Computed values

With PET-OMAD-S (machine-learned potential), we obtain for trigonal AuPd<sub>2</sub>Te<sub>6</sub> in P-31m, trigonal (-2.4% biaxial strain in the (0001) plane) a strain-induced change in total energy of 8.700 meV/atom and an average in-plane stress (σ<sub>xx</sub> + σ<sub>yy</sub>)/2 (tensile > 0) of -2.325 GPa.
Calculations on TaTiNb5Pd in Immm (-1.2% uniaxial strain along [100]) with PET-MAD-S 1.6 (machine-learned potential) yield a strain-induced change in total energy of 0.748 meV/atom and an axial stress under uniaxial loading (tensile positive) of -1.150 GPa.
Calculations on monoclinic dibarium trisilicate (Ba<sub>2</sub>Si<sub>3</sub>O<sub>8</sub>) in P2<sub>1</sub>, monoclinic (+0.75% biaxial strain in the (001) plane) with GGA-PBEsol yield a strain-induced change in total energy of 0.532 meV/atom and an average in-plane stress (σ<sub>xx</sub> + σ<sub>yy</sub>)/2 (tensile > 0) of 0.725 GPa.
Calculations on tetragonal Sn<sub>4</sub>NiPd in P4/mmm, tetragonal (+2.25% uniaxial strain along [001]) with SevenNet-l3i5 (machine-learned potential) yield a strain-induced change in total energy of 2.151 meV/atom and an axial stress under uniaxial loading (tensile positive) of 1.378 GPa.
Calculations on tetragonal LiO<sub>2</sub>Br in P4<sub>2</sub>/ncm, tetragonal (-2.4% biaxial strain in the (001) plane) with LDA (remark: doubtful: it relaxed to a cell whose proportions differ from the given one's by over 8%) yield a strain-induced change in total energy of 3.682 meV/atom and an average in-plane stress (σ<sub>xx</sub> + σ<sub>yy</sub>)/2 (tensile > 0) of -2.062 GPa.
Calculations on cubic AlNiTi<sub>6</sub> in Pm-3, cubic (+0.5% biaxial strain in the (001) plane) with MEAM (force field) yield a strain-induced change in total energy of 0.737 meV/atom and an average in-plane stress (σ<sub>xx</sub> + σ<sub>yy</sub>)/2 (tensile > 0) of 1.442 GPa.
With r2SCAN+rVV10, we obtain for orthorhombic C<sub>4</sub>H<sub>16</sub>Cl<sub>6</sub>N<sub>2</sub>Pt in Immm, orthorhombic (-2.4% uniaxial strain along [100], other dimensions held) a strain-induced change in total energy of 0.600 meV/atom and an axial stress under uniaxial loading (tensile positive) of -0.651 GPa.
Calculations on orthorhombic silver dicyanamide (AgC<sub>2</sub>N<sub>3</sub>) in Cmcm, orthorhombic (+1% uniaxial strain along [001]) with r²SCAN yield a strain-induced change in total energy of 0.147 meV/atom and an axial stress under uniaxial loading (tensile positive) of 0.354 GPa.
Calculations on cubic Fe<sub>3</sub>CrTe<sub>4</sub> in P-43m, cubic (-3% biaxial strain in the (001) plane) with GGA-PBEsol yield a strain-induced change in total energy of 4.090 meV/atom and an average in-plane stress (σ<sub>xx</sub> + σ<sub>yy</sub>)/2 (tensile > 0) of -1.119 GPa.
With PET-OMat-S (machine-learned potential), we obtain for orthorhombic Al<sub>6</sub>Co<sub>5</sub> in Immm, orthorhombic (+1.6% uniaxial strain along [100], other dimensions held) a strain-induced change in total energy of 2.990 meV/atom and an axial stress under uniaxial loading (tensile positive) of 4.695 GPa.
With GGA-PBEsol, we obtain for lanthanum zirconate pyrochlore (+2.4% biaxial strain in the (111) plane) a strain-induced change in total energy of 15.17 meV/atom and an average in-plane stress (σ<sub>xx</sub> + σ<sub>yy</sub>)/2 (tensile > 0) of 6.924 GPa.
With Stillinger-Weber (force field), we obtain for tetragonal Zn<sub>2</sub>HgCdS<sub>4</sub> in I-42m, tetragonal (-2% uniaxial strain along [001]) a strain-induced change in total energy of 1.907 meV/atom and an axial stress under uniaxial loading (tensile positive) of -1.355 GPa.
With PET-MAD-S 1.6 (machine-learned potential), we obtain for zinc silicate phase II (-2% uniaxial strain along [001]) a strain-induced change in total energy of 1.193 meV/atom and an axial stress under uniaxial loading (tensile positive) of -1.658 GPa.
Calculations on BiNbO4 in Cmc21 (-0.75% biaxial strain in the (001) plane) with MACE-MPA-0 (machine-learned potential) yield a strain-induced change in total energy of 1.073 meV/atom and an average in-plane stress (σ<sub>xx</sub> + σ<sub>yy</sub>)/2 (tensile > 0) of -1.582 GPa.
With MACE-MPA-0 (machine-learned potential), we obtain for orthorhombic Ni<sub>3</sub>PdB<sub>2</sub> in Fmm2, orthorhombic (+1% uniaxial strain along [100]) a strain-induced change in total energy of 0.721 meV/atom and an axial stress under uniaxial loading (tensile positive) of 2.412 GPa.
Calculations on rhombohedral BaBiO3 in R-3 (-1% uniaxial strain along [0001]) with SCAN+rVV10 yield a strain-induced change in total energy of 0.736 meV/atom and an axial stress under uniaxial loading (tensile positive) of -1.327 GPa.
With r2SCAN+D3(BJ), we obtain for hexagonal nitrogen (N) in P6<sub>3</sub>/mmc, hexagonal (+1% biaxial strain in the (0001) plane) a strain-induced change in total energy of -0.542 meV/atom and an average in-plane stress (σ<sub>xx</sub> + σ<sub>yy</sub>)/2 (tensile > 0) of 0.077 GPa.
Calculations on monoclinic In<sub>4</sub>NP<sub>2</sub>As in Pm, monoclinic (-3% biaxial strain in the (100) plane) with PET-OMat-S (machine-learned potential) yield a strain-induced change in total energy of 19.04 meV/atom and an average in-plane stress (σ<sub>xx</sub> + σ<sub>yy</sub>)/2 (tensile > 0) of -4.352 GPa.
With MACE-MPA-0 (machine-learned potential), we obtain for Cu4SiGeTe6 in Cm (-2.4% biaxial strain in the (100) plane, other dimensions held) a strain-induced change in total energy of 11.27 meV/atom and an average in-plane stress (σ<sub>xx</sub> + σ<sub>yy</sub>)/2 (tensile > 0) of -2.909 GPa.
With PET-OMAD-S (machine-learned potential), we obtain for Ni6BBi2 in Fm-3m (+1% uniaxial strain along [110], other dimensions held) a strain-induced change in total energy of 0.599 meV/atom and an axial stress under uniaxial loading (tensile positive) of 1.303 GPa.
Calculations on orthorhombic InCo<sub>6</sub>Fe<sub>5</sub> in Immm, orthorhombic (+0.8% biaxial strain in the (001) plane) with MACE-MPA-0 (machine-learned potential) yield a strain-induced change in total energy of 1.782 meV/atom and an average in-plane stress (σ<sub>xx</sub> + σ<sub>yy</sub>)/2 (tensile > 0) of 2.857 GPa.
With PET-OMat-S (machine-learned potential), we obtain for MgCuZn2Se4 in I-42m (-1% uniaxial strain along [100]) a strain-induced change in total energy of 0.176 meV/atom and an axial stress under uniaxial loading (tensile positive) of -0.254 GPa.
With rigid-ion Morse (force field), we obtain for rhombohedral NiBa<sub>3</sub>O<sub>4</sub> in R-3c, rhombohedral (+1% uniaxial strain along [0001]) a strain-induced change in total energy of 0.473 meV/atom and an axial stress under uniaxial loading (tensile positive) of 0.796 GPa.
With GGA-PBEsol, we obtain for monoclinic Ga<sub>6</sub>As<sub>3</sub>P<sub>2</sub>Sb in Cm, monoclinic (+2% uniaxial strain along [001]) a strain-induced change in total energy of 2.997 meV/atom and an axial stress under uniaxial loading (tensile positive) of 2.107 GPa.